First-principles data

ZrTi3Si3Ge (Pm) by optB86b-vdW => density of states within about 0.2 eV of the Fermi level 0.294 states/eV per atom